rev-vdW-DF2 gives V_Al^0 (next to 4 Al, 4 Ir and 4 Pt) in intermetallic IrPt2Al3 (I4/mmm) (supercell size: 24 atoms) (remark: doubtful) a density of states within about 0.4 eV of the Fermi energy of 0.229 states/eV per atom.
HSE gives Hf_Sc in Sc2ZrN2 (scandium zirconium nitride) (R-3m) (1 in every 14 substituted) a density of states within about 0.4 eV of the Fermi energy of 0.406 states/eV per atom.
GGA-PBEsol predicts that Pb substituting for Ga in TiNbMoGa (P4mm) (1 in 8) has a density of states within about 0.4 eV of the Fermi energy of 0.534 states/eV per atom.
WC gives Ge_Ti in C15 TiCo2 (1 in every 8 substituted) a density of states within about 0.4 eV of the Fermi energy of 1.427 states/eV per atom, an electron spin polarization in an energy window around EF of -29.42 %, a total spin magnetic moment of the cell of 9.237 Bohr magnetons and a largest single-site spin moment (m_max) of 0.712 Bohr magnetons.
GGA-PBEsol predicts that intermetallic Au8Cu3 (C2/m) has a density of states within about 0.4 eV of the Fermi energy of 0.294 states/eV per atom.
HISS predicts that V_Sn^0 in intermetallic AuCu2Sn3 (R-3c) (supercell size: 24 atoms) has a density of states within about 0.4 eV of the Fermi energy of 0.294 states/eV per atom.
HSE gives Ag substituting for Au in Sr2AuGe3 (Fmmm) (1 in 4) a density of states within about 0.4 eV of the Fermi energy of 0.161 states/eV per atom.
OFR2 gives Ta4Nb2Si2C7P (P3m1) (widely separated impurity pair) a density of states within about 0.4 eV of the Fermi energy of 0.422 states/eV per atom.
GGA-PBEsol predicts that V_Rh^0 (site 1 of 4) in intermetallic Y3Rh8Ga (Cm) (supercell size: 36 atoms) has a density of states within about 0.4 eV of the Fermi energy of 0.883 states/eV per atom.
HSE gives a neutral Ir interstitial in BaIrPdIn2 (P4/nmm) (30-atom cell) a density of states within about 0.4 eV of the Fermi energy of 0.431 states/eV per atom.
LDA gives intermetallic YPd2Al (P63/mmc) a density of states within about 0.4 eV of the Fermi energy of 0.540 states/eV per atom.
GGA-PBEsol gives ZrFe3Ge2 (zirconium iron germanide) (P63/mmc) a density of states within about 0.4 eV of the Fermi energy of 0.626 states/eV per atom, an electron spin polarization in an energy window around EF of -7.33 % and a largest single-site spin moment (m_max) of 2.580 Bohr magnetons.
GGA-PBEsol gives intermetallic ScHfCu (I4mm) a density of states within about 0.4 eV of the Fermi energy of 1.139 states/eV per atom.
rVV10 gives Cu_Zr in 1T-zirconium ditelluride (1 in every 9 substituted) a density of states within about 0.4 eV of the Fermi energy of 0.401 states/eV per atom.
GGA-PBEsol gives Ca_Y in intermetallic YHfCo4 (F-43m) (1 in every 4 substituted) a density of states within about 0.4 eV of the Fermi energy of 1.231 states/eV per atom, an electron spin polarization in an energy window around EF of -40.21 % and a largest single-site spin moment (m_max) of 0.904 Bohr magnetons.
r2SCAN+SOC gives Cu_Sn^0 (site 2 of 2) in intermetallic Pd12CuSn3 (P4/mmm) (supercell size: 32 atoms) a density of states within about 0.4 eV of the Fermi energy of 0.685 states/eV per atom.